1. a-InGaZnO4 at a low density of 4.75 g/cm³, O atom (neighbours In at 2.01 Å (which has 5 O), In at 2.09 Å (6 O), In at 2.11 Å (6 O)), defect-free, melt-quenched sample 6, broadened by 1 eV, energy scale aligned to the experimental peak of ZnO: r2SCAN with half a core hole (remark: not checked against measurements; a learned potential made the glass) O K-edge XAS peak cross-section (1st of 2 peaks) 1.22 Mb, O K-edge absorption cross section at the 2nd of 2 peaks 0.80 Mb